First-principles data

1. Ta4MoTe10 [R3m]: r2SCAN meta-GGA electronic density of states near the Fermi level (within about 0.4 eV) 0.550 states/eV per atom
2. Fe6In2SnPb3 [Imm2], at 9 GPa: r²SCAN+rVV10 (remark: not the ground state) electronic density of states near the Fermi level (within about 0.4 eV) 0.479 states/eV per atom, spin polarization near the Fermi level -26.32 %, max. atomic spin moment m<sub>s</sub> 2.442 Bohr magnetons
3. Sn<sub>3</sub>Sb<sub>2</sub>Se<sub>6</sub> [P-31m]: rMGGAC (remark: doubtful: the run may have ended in a false, metastable or unconverged electronic or spin state) electronic density of states near the Fermi level (within about 0.4 eV) 0.128 states/eV per atom
4. Ru<sub>4</sub>YSi<sub>6</sub> [I-42m]: DFT (PBEsol) electronic density of states near the Fermi level (within about 0.4 eV) 0.366 states/eV per atom
5. IrUSi<sub>2</sub> [Immm]: DFT (PBEsol) electronic density of states near the Fermi level (within about 0.4 eV) 1.521 states/eV per atom, spin polarization near the Fermi level 62.91 %, max. atomic spin moment m<sub>s</sub> 1.656 Bohr magnetons
6. ThMn2Si2 [I4/mmm], spins parallel: r2SCAN meta-GGA electronic density of states near the Fermi level (within about 0.4 eV) 0.555 states/eV per atom, spin polarization near the Fermi level -11.69 %, max. atomic spin moment m<sub>s</sub> 2.398 Bohr magnetons; vs experiment: ThMn2Si2 (tetragonal, I4/mmm): ordered moment 1.75 μB (for Mn)
7. Pt<sub>14</sub>NbTi [P-1]: r²SCAN+rVV10 electronic density of states near the Fermi level (within about 0.4 eV) 0.823 states/eV per atom
8. Bi<sub>2</sub>Ba<sub>3</sub>P<sub>4</sub> [C2/c], in the Ba<sub>3</sub>In<sub>2</sub>P<sub>4</sub> lattice: r2SCAN meta-GGA electronic density of states near the Fermi level (within about 0.4 eV) 0.329 states/eV per atom
9. Ta3NbFe4Co4Ga4 [P-43m], at 2 GPa: BEEF-vdW electronic density of states near the Fermi level (within about 0.4 eV) 0.556 states/eV per atom, spin polarization near the Fermi level 64.63 %, max. atomic spin moment m<sub>s</sub> 0.592 Bohr magnetons
10. Co<sub>2</sub>MnMg [R-3m], in the MgMnRh<sub>2</sub> lattice: HSE06 hybrid DFT electronic density of states near the Fermi level (within about 0.4 eV) 0.339 states/eV per atom, spin polarization near the Fermi level -20.20 %, max. atomic spin moment m<sub>s</sub> 4.375 Bohr magnetons
11. GaAlB<sub>4</sub> [Fmm2]: TM electronic density of states near the Fermi level (within about 0.4 eV) 0.140 states/eV per atom
12. AgSbH<sub>6</sub> [I4/mmm]: HSE06 hybrid DFT electronic density of states near the Fermi level (within about 0.4 eV) 0.103 states/eV per atom
13. Mn<sub>3</sub>CoFe<sub>2</sub> [P2/m], (010) plane strained biaxially by -1.5%: PBEsol+SOC electronic density of states near the Fermi level (within about 0.4 eV) 1.285 states/eV per atom, max. atomic spin moment m<sub>s</sub> 1.123 Bohr magnetons, largest orbital moment magnitude on any atom 0.011 Bohr magnetons
14. tantalum disulphide (TaS<sub>2</sub>) [Fmm2], input structure: Cmm2, No. 35: LDA+SOC electronic density of states near the Fermi level (within about 0.4 eV) 0.620 states/eV per atom, relative energy vs. the Fmm2 polymorph -0.10 meV per atom
15. PtPd<sub>7</sub>Co [Imm2], magnetic ordering: ferromagnetic: DFT (PBEsol) electronic density of states near the Fermi level (within about 0.4 eV) 1.374 states/eV per atom, spin polarization near the Fermi level -35.71 %, max. atomic spin moment m<sub>s</sub> 2.166 Bohr magnetons
16. HfRuGe [Pnma], +1% biaxial strain in the (100) plane: SOGGA electronic density of states near the Fermi level (within about 0.4 eV) 0.428 states/eV per atom
17. AlGa<sub>5</sub>N<sub>2</sub>As<sub>4</sub> [Cm], [001] axis strained uniaxially by +3%: MS-B86bl electronic density of states near the Fermi level (within about 0.4 eV) 0.032 states/eV per atom
18. Al<sub>3</sub>B<sub>3</sub>N<sub>4</sub>As<sub>2</sub> [P3m1], (0001) biaxial strain, ε<sub>∥</sub> = -1.5%, ε<sub>⊥</sub> = 0: r²SCAN+rVV10 electronic density of states near the Fermi level (within about 0.4 eV) 0.093 states/eV per atom, strain energy 6.437 meV per atom, ⟨σ<sub>∥</sub>⟩ (tension positive) -5.903 GPa
19. AgTi [Imma]: HSE06 hybrid DFT electronic density of states near the Fermi level (within about 0.4 eV) 0.663 states/eV per atom, spin polarization near the Fermi level 9.51 %, max. atomic spin moment m<sub>s</sub> 1.521 Bohr magnetons
20. AlCoIrMn [P4/nmm]: r2SCAN meta-GGA electronic density of states near the Fermi level (within about 0.4 eV) 0.754 states/eV per atom, spin polarization near the Fermi level 17.90 %, max. atomic spin moment m<sub>s</sub> 3.550 Bohr magnetons, relative energy E<sub>rel</sub> (reference: F-43m ordering) 37.46 meV per atom
21. Fe3Au8 [C2/m], on the lattice of Fe3Pd8: AM05 electronic density of states near the Fermi level (within about 0.4 eV) 0.825 states/eV per atom, spin polarization near the Fermi level -67.46 %, max. atomic spin moment m<sub>s</sub> 2.907 Bohr magnetons
22. AlTeS [P2<sub>1</sub>/c], sheared by +3% between the [010] and [001] axes: r2SCAN meta-GGA (remark: doubtful) electronic density of states near the Fermi level (within about 0.4 eV) 0.197 states/eV per atom
23. Sn<sub>2</sub>Co<sub>3</sub>Ni<sub>6</sub>Pd [P-3m1], in the PdNi<sub>6</sub>Au<sub>3</sub>Sn<sub>2</sub> lattice: r2SCAN meta-GGA electronic density of states near the Fermi level (within about 0.4 eV) 0.884 states/eV per atom, spin polarization near the Fermi level -46.45 %, max. atomic spin moment m<sub>s</sub> 2.133 Bohr magnetons
24. Cu<sub>6</sub>Ba<sub>3</sub>SiGe<sub>2</sub> [C2/m]: HSE06 hybrid DFT electronic density of states near the Fermi level (within about 0.4 eV) 0.305 states/eV per atom
25. NbZr<sub>5</sub>C<sub>5</sub> [C2/m], [001] axis strained uniaxially by +1.5%: optB88-vdW electronic density of states near the Fermi level (within about 0.4 eV) 0.344 states/eV per atom
26. Zn<sub>10</sub>Au<sub>3</sub>PdMg<sub>2</sub> [Cm]: HSE06 hybrid DFT electronic density of states near the Fermi level (within about 0.4 eV) 0.243 states/eV per atom
27. NiVBaAs<sub>2</sub> [I-4m2], up-up-down magnetic order: DFT-LDA electronic density of states near the Fermi level (within about 0.4 eV) 0.628 states/eV per atom, spin polarization near the Fermi level 9.98 %, max. atomic spin moment m<sub>s</sub> 0.921 Bohr magnetons, energy relative to the ferromagnetically initialized solution 4.998 meV per V atom
28. Pt<sub>2</sub>V<sub>2</sub>Se<sub>5</sub>Te<sub>3</sub> [P3m1], magnetic ordering: ferromagnetic: mBEEF electronic density of states near the Fermi level (within about 0.4 eV) 0.511 states/eV per atom, spin polarization near the Fermi level 56.38 %, max. atomic spin moment m<sub>s</sub> 1.951 Bohr magnetons
29. ScCdMgN [P2<sub>1</sub>/m], Pm ordering, 56% unlike pairs: r2SCAN meta-GGA electronic density of states near the Fermi level (within about 0.4 eV) 0.494 states/eV per atom, relative energy E<sub>rel</sub> (reference: P2/m ordering) 6.332 meV per atom
30. V<sub>4</sub>NiCoSe<sub>8</sub> [P-1], pressurized to 10 GPa: MS-B86bl electronic density of states near the Fermi level (within about 0.4 eV) 0.609 states/eV per atom
31. Pd<sub>2</sub>TiZr<sub>2</sub>Si<sub>3</sub> [Cmc2<sub>1</sub>], in the Zr<sub>2</sub>TiCo<sub>2</sub>Si<sub>3</sub> lattice: DFT (PBEsol) electronic density of states near the Fermi level (within about 0.4 eV) 0.459 states/eV per atom
32. Al<sub>4</sub>AgCuNi<sub>6</sub> [I4/mmm]: vdW-DF2 electronic density of states near the Fermi level (within about 0.4 eV) 0.518 states/eV per atom